Computed values

formula  symmetry  system  theory  remark  result
gas-phase reaction PtI4 → PtI3 + I  -  -  a collision-limit estimate on r2SCAN-D4//PBE0-D3(BJ)  not checked against measurements; the program warned about an electronic state; a species has a lower, rearranged form  upper-bound log10 k(p→∞) at 200 °C, with k in s⁻¹ 0.8; upper-bound log10 k(p→∞) at 300 °C, with k in s⁻¹ 3.6; upper-bound log10 k(p→∞) at 400 °C, with k in s⁻¹ 5.6
initially bare α-quartz SiO2(0001), closed by siloxane bridges, then modified (added HF: 0.7 per nm²)  -  recoil ejection of F from the surface, kick along the outward normal to the F atom, which has 1 F-Si bond to the surface and is outermost, 1.44 nm² cell at 0 K, one trajectory after a recoil of 8.162 eV  r2SCAN molecular dynamics  -  F$_{restoring}$ on F at t = 6.22 fs 5.26 eV/Å; F$_{restoring}$ on F at t = 13.91 fs 4.00 eV/Å; F$_{restoring}$ on F at t = 22.9 fs 2.29 eV/Å; F$_{restoring}$ on F at t = 34.9 fs 1.12 eV/Å; F$_{restoring}$ on F at t = 51.4 fs 0.60 eV/Å
GaN (P63mc) with Se on 2.08% of the N sites (9.2×10²⁰ cm⁻³)  -  periodic array of neutral dopants, at the undoped r2SCAN lattice, no spin-orbit coupling  HSE06 on r2SCAN geometries  this method missed its lab check  calculated energy gap change due to doping, between the band edges of host character -0.094 eV
AlB2-type lutetium diboride  -  r2SCAN structure  HSE06 + Boltzmann transport with a constant mean free path  not checked against measurements  Δρ$_{⊥}$/ρ$_{0}$ (orbital, averaged over three axes, Bλ = 100 T·nm) 0.30 %; Δρ$_{⊥}$/ρ$_{0}$ (orbital, averaged over three axes, Bλ = 1000 T·nm) 16 %; longitudinal Lorentz-force magnetoresistance Δρ/ρ$_{0}$ (three-axis mean, B × mean free path = 100 T nm) 0.090 %; longitudinal Lorentz-force magnetoresistance Δρ/ρ$_{0}$ (three-axis mean, B × mean free path = 1000 T nm) 6.1 %
tetragonal magnesium difluoride  -  H substituting for F, with the pure elements as reservoirs  HSE06  not checked against measurements  midgap formation energy 5.29 eV; most stable charge state with the Fermi level at midgap 0.00 e; ΔE$_{f}$(q = +2) with the Fermi energy at the VBM -3.03 eV; ΔE$_{f}$(q = 0) with the Fermi energy at the VBM 5.29 eV
gaseous CoBr2  -  name: cobalt dibromide  r2SCAN-D4//ωB97X-D3(BJ)  not checked against measurements; a ground state's spin is unsure  IE_ad 9.53 eV
D019 MgCd$_{3}$  -  r2SCAN structure  HSE06  -  mean Fermi velocity v$_{F}$ 12.2 ×10⁵ m/s
YNi4P2  P42/mnm  r2SCAN structure  r2SCAN + spin-orbit coupling  -  G/A (ballistic) across (001) 0.518 ×10¹⁵ S/m²; G/A (ballistic) across (100) 0.386 ×10¹⁵ S/m²; G/A (ballistic) across (110) 0.400 ×10¹⁵ S/m²; G/A (ballistic) across (101) 0.498 ×10¹⁵ S/m²; G/A (ballistic) across (111) 0.482 ×10¹⁵ S/m²
4H-SiC  P63mc  W on Si's site, 4H polytype, charge 0, spin 1, on the quasi-cubic site of Si, about C3v symmetry, nucleus: C with 4 Si at 1.88 to 1.89 Å, 4.34 Å from the atom with the most spin, mean of 6 alike  DD-PBE0 on HSE06 geometries  -  isotropic HFCC for ¹³C 2.34 MHz; anisotropic ¹³C HFC A$_{aniso}$ (A∥ = A$_{iso}$ + 2A_aniso) 0.34 MHz; net spin within the atom's Voronoi cell 0.005 electrons
vacant O site near the boundary between non-crystalline HfO$_{2}$ and non-crystalline InGa$_{3}$Zn$_{2}$O$_{8}$  -  4.4 Å into the amorphous HfO2 from interface 1, at a site bonded to 3 Hf  TASK  one site in one model; one charge is only metastable; the defect moves or rebonds away from this site; a lower structure may be missing; the same calculation in HSE06 missed its lab check  +2/+1 CTL referenced to the VBM of amorphous InGa$_{3}$Zn$_{2}$O$_{8}$ 5.67 eV; +2/0 CTL referenced to the VBM of amorphous InGa$_{3}$Zn$_{2}$O$_{8}$ 4.67 eV
polar o-ZrO$_{2}$ with 3.12% of the cations replaced by Ba and 1.56% of the O sites left vacant as compensation  -  (001) film at -2% biaxial strain, one quasi-random Zr31BaO63 cell, uniform polarization reversal with the polar and spacer layers swapping roles  LDA  not checked against measurements  polarization reversal barrier 57.9 meV per formula unit; energy of the switched state referenced to the as-built state, dopants staying on the same sites 37.4 meV per formula unit; half the switched polarization along c 56.7 μC/cm²
ZnInGaO4  R3m  Er on Ga's site, ordered model, neutral, 1e20 defects/cm³, averaged over directions  r2SCAN + T-matrix and Boltzmann transport  this method missed its lab check; the real, disordered material conducts heat much less well  lattice contribution to the thermal conductivity at 200 K 32.5 W/mK; lattice contribution to the thermal conductivity at 400 K 14.7 W/mK; lattice contribution to the thermal conductivity at 600 K 9.71 W/mK
clean (100)-oriented TiN surface  -  reaction MoO2Cl2 → MoO2Cl2* (between the inhibitors) at a full inhibitor layer of benzotriazole (bound by benzotriazole → C6H4N3* + ½ H2; 5.0 per nm²), less one molecule per cell,, 1.78 nm² cell  r2SCAN+rVV10  not checked against measurements; its electronic state is in doubt; the top may be a constrained point on the way into the layer  activation energy E$_{a}$ referenced to the adsorbed state 1.00 eV
Nb2GaC MAX phase  P63/mmc  r2SCAN structure  r2SCAN + spin-orbit coupling  -  G/A (ballistic) across (0001) 0.352 ×10¹⁵ S/m²; G/A (ballistic) across (10$\bar{1}$0) 0.633 ×10¹⁵ S/m²; G/A (ballistic) across (11$\bar{2}$0) 0.632 ×10¹⁵ S/m²; G/A (ballistic) across (10$\bar{1}$1) 0.629 ×10¹⁵ S/m²
zinc-blende gallium monoarsenide  -  C interstitial, charge 0, spin 1, about Cs symmetry, nucleus: As with 4 Ga at 2.43 to 2.45 Å, 3.48 Å from the atom with the most spin, mean of 4 alike  HSE06  the isotropic part lacks core polarization; in a test radical the isotropic part was over 25% off the all-electron value  ⁷⁵As isotropic hyperfine coupling constant a$_{iso}$ 32.1 MHz; axial hyperfine interaction parameter b for ⁷⁵As (where A∥ = a + 2b) 5.09 MHz
a free-standing (110) film of 8 cation layers cut from polar orthorhombic (Pca21) HfO2  -  polar axis c, with 5 H2O taken up on each face per 36 Å² cell  r2SCAN on r2SCAN+rVV10 geometries  not checked against measurements; some molecules are loosely bound and turn easily; sensitive to the arrangement of H  magnitude of the vacuum-level offset between the two faces 0.20 eV
gas-phase dissociative electron attachment e⁻ + Rh(acac)(CO) → Rh(CO)⁻ + acac  -  acac: acetylacetonato  B2GP-PLYP-D3(BJ)//ωB97X-D3(BJ)  not checked against measurements  minimum energy thermochemically required for the reaction at 0 K 1.91 eV
one Li atom on suspended single-layer 1T-PtS$_{2}$ with a closest-spaced pair of V_S, one per face  -  -  HSE06+rVV10 on r2SCAN+rVV10 geometries  the same calculation in r2SCAN+rVV10 missed its lab check; the empty opening is metastable  adsorption energy at the most stable site, relative to the isolated atom (positive = bound) 3.32 eV; penetration transition-state energy vs. free atom -1.72 eV; energy change from an adatom on the pristine sheet to the most stable site -1.22 eV; energy relative to an adatom on the pristine sheet at the transition state for passing through 0.38 eV
gas-phase reaction AlBr3(thf) → AlBr3 + THF  -  thf: tetrahydrofuran  a collision-limit estimate on PBE0-D3(BJ)  not checked against measurements  upper-bound log10 k(p→∞) at 200 °C, with k in s⁻¹ 2.6; upper-bound log10 k(p→∞) at 300 °C, with k in s⁻¹ 5.4; upper-bound log10 k(p→∞) at 400 °C, with k in s⁻¹ 7.4
Al(C₂H₅)Cl₂* → AlCl₂* + C₂H₅* on Al/Ir-terminated IrAl(110)  -  -  r2SCAN+rVV10//rev-vdW-DF2  the same calculation in rev-vdW-DF2 missed its lab check; an earlier saddle may be higher  forward activation barrier from the adsorbed reactant 0.13 eV; TS energy vs. gas-phase reactant -2.14 eV
molybdenite (moly disulfide)  P6$_{3}$/mmc, no. 194  Cl substituting for S  DD-RSH-CAM  this method missed its lab check on levels  ZPL position for hole capture by a center of charge 0 0.82 eV; E$_{rel}$ (h⁺ capture at q = 0) 0.30 eV; average vibrational quantum for hole capture by a center of charge 0 28 meV; HR factor S, lower limit (h⁺ capture, charge state 0) 10.5; crossing-point barrier for nonradiative multiphonon hole capture by the center in charge state 0 0.23 eV; luminescence peak if a centre of charge 0 captures a hole radiatively 0.53 eV
Al(iPr-amd)I adsorbed on Al/Ni-terminated NiAl(110)  -  iPr-amd: N,N'-diisopropylacetamidinate  r2SCAN+rVV10//rev-vdW-DF2  the same calculation in rev-vdW-DF2 missed its lab check; a bond is so stretched that an adsorbate may be little more than its pieces; some starts fell apart, so it may be short-lived  formation energy E$_{f}$ with respect to solid aluminum and gaseous CH$_{4}$, NH$_{3}$, HI and H$_{2}$ 3.29 eV
indium zinc oxide (amorphous, 1 In per 1 Zn)  -  In atom (with a share of the trapped electrons; neighbours O at 2.21, 2.22, 2.24, 2.40 and 2.46 Å; nearest metal Zn at 3.02 Å; 2.93 Å from the defect) at interstitial H (charge -1; as a hydroxyl; nearest metals In at 2.6 Å, Zn at 2.6 Å, In at 2.6 Å, Zn at 2.7 Å and In at 2.9 Å)  LAK ΔSCF on r2SCAN geometries  not checked against measurements; a learned potential made the glass; it may ionize in a larger cell; metals trap two of the electrons, and in HSE06 such forms are almost never as stable as charge +1; without the cell's charged background, about 0.2 eV higher per unit of positive charge  In 3d core-level binding energy shift relative to the In average in the defect-free film -0.23 eV
gaseous CH3CH2CH2S  -  -  ωB97M-V//ωB97X-D3(BJ)  not checked against measurements  EA_ad 1.91 eV